Compound  Space group  Case  Theory  Remark  Result
rhodium aluminide (RhAl)  Pm-3m  migration of the He interstitial, highest saddle point along the three-dimensional migration path, He adjacent to 2 Al and 2 Rh  DFT-r2SCAN  -  Bader charge on He -0.19 e; He Bader volume 3.9 Å^3
purple gold (AuAl2)  Fm-3m  helium trapped by the gold vacancy, He with 8 Al and 5 Au neighbors  DFT-r2SCAN  -  Bader charge on He -0.12 e; He Bader volume 5.6 Å^3
Al1 C1 Ti2  P63/mmc  migration of the He interstitial, highest saddle point along the three-dimensional migration path, He adjacent to 2 Ti and 2 C  DFT-r2SCAN  -  Bader charge on He -0.13 e; He Bader volume 3.1 Å^3
amorphous MgAl2O4  -  one He atom, at one cell's bottleneck, in a ring of 4 Al and 4 O atoms, centred 1.67 Å from the nearest atom of the undisturbed glass, closest contact He to Al 2.00 Å, at the transition state  r²SCAN+rVV10  a learned potential made the glass; bonds of the glass change  Bader charge on He -0.06 e; displacement of the most displaced atom of the amorphous host 0.45 angstrom; glass-network distortion energy ΔE_dist 0.34 eV
OsAl  Pm-3m  He trapped at a vacancy of Os, He next to 8 Al and 6 Os  DFT-r2SCAN  -  Bader charge on He -0.12 e; He Bader volume 5.6 Å^3